Calculated properties

With a mean-field microkinetic model on r2SCAN+rVV10//rev-vdW-DF2 (worse than guessing on published processes), we obtain for Cu(acac)2-based thermal ALD of copper on copper (111) with Si2H6 as the reactant gas (doses: 10 Pa for 2 s then 100 Pa for 10 s, with 5 s purges, acac: acetylacetonate) (remark: this model missed its lab check; the precursor already loosens a ligand as it lands; the model has no sink for the precursor's carbon, so any that stays limits growth; no growth of Cu, with solid SiO2 favoured; that may be false, as this functional puts deposition too far uphill) a net Cu growth per cycle (100 °C) of 0.00 atoms/nm², a net Cu growth per cycle (200 °C) of 0.00 atoms/nm², a net Cu growth per cycle (300 °C) of 0.00 atoms/nm² and a net Cu growth per cycle (400 °C) of 0.00 atoms/nm².